Simulation summary

According to r2SCAN+U+rVV10, Ti4VO8 in P1 has a volume of 11.3 Å³/atom.